{"formula": "Sn2Si6GeC7", "sg": "Imm2", "xc": "PBE", "mean density of states in a window of roughly ±0.4 eV centred on EF [states/eV per atom]": 0.102, "E_mix (ref. SnSi3Ge4 and SnSi3C4, both Amm2) [meV/atom]": 301.2}
{"formula": "MgZnSSe", "sg": "No. 156", "xc": "PBE", "volume per atom [Å3/atom]": 23.4}
{"formula": "Cs2RbSn3I9", "sg": "No. 164", "xc": "PET-OMAD-S (machine-learned potential)", "formation energy [eV atom⁻¹]": -1.05}
{"formula": "BaSi2", "sg": "P6/mmm", "case": "(11-20) surface, 16.4 Å film", "xc": "PBEsol", "mean density of states in a window of roughly ±0.2 eV centred on EF [states/eV per atom]": 0.433}
{"formula": "Ti2N2O", "sg": "No. 36", "case": "(0 1 0) facet, 9.1 Å slab", "xc": "PBE", "ionization potential (IP) [eV]": 4.71}
{"formula": "NbVC2", "sg": "R-3m", "case": "neutral Nb vacancy, 28-atom cell", "xc": "PBEsol", "average outward displacement of the defect's nearest neighbors [Å]": -0.008, "maximum host-atom displacement Δr_max [Å]": 0.125}
{"formula": "Sc4AlN5", "sg": "C2/m", "case": "(100) surface, 18.0 Å film", "xc": "optB88-vdW", "remark": "doubtful: it includes the strain energy of another functional's geometry", "surface formation energy [J/m2]": 3.88}
{"formula": "TiO2", "sg": "No. 62", "case": "(0 0 1) facet, 18.0 Å slab", "xc": "TPSS", "remark": "doubtful: it includes the strain energy of another functional's geometry", "surface formation energy [J/m2]": 0.68, "expt.": "TiO2 (rutile, P42/mnm): mean surface energy 2.2 J/m² (surface enthalpy)"}
{"formula": "YSc6N7", "sg": "C2/m", "case": "S substituting for N (site 4 of 4), 14.3% S", "xc": "LDA", "theoretical HOMO-LUMO gap [eV]": 0.000}
{"formula": "Ge3Si3N8", "sg": "No. 6", "xc": "HSE06", "theoretical widest gap in the density of states around EF [eV]": 4.950, "theoretical HOMO-LUMO gap [eV]": 4.950}
{"formula": "Ga4Sb3As", "sg": "No. 215", "xc": "PET-OMAD-S (machine-learned potential)", "volume per atom [Å3/atom]": 27.0}
{"formula": "Pb2TeS", "sg": "No. 123", "xc": "PBEsol", "formation energy [eV atom⁻¹]": -0.37}
{"formula": "PtNiGe", "sg": "No. 59", "case": "(1 0 0) facet, 4.2 Å slab", "xc": "PBE", "remark": "doubtful", "mean density of states in a window of roughly ±0.2 eV centred on EF [states/eV per atom]": 0.638}
{"formula": "ZnTe", "sg": "No. 160", "case": "Cl on the Te site, +2% equibiaxial strain parallel to (111), Cl doping level 25%", "xc": "PBE0", "theoretical widest gap in the density of states around EF [eV]": 1.322, "theoretical HOMO-LUMO gap [eV]": 0.000, "expt.": "undoped ZnTe (F-43m): band gap 2.2 eV (approximate)"}
{"formula": "SnSi2", "sg": "No. 44", "case": "(0 1 0) facet, 6.1 Å layer with hydrogen surface passivation", "xc": "r²SCAN", "conduction band minimum below the vacuum level [eV]": 3.66}
{"formula": "cubic InN", "case": "(1 1 0) facet, 8.9 Å slab", "xc": "PBE", "conduction band minimum below the vacuum level [eV]": 4.76, "expt.": "InN (P63mc): electron affinity 5.8 eV (approximate value)"}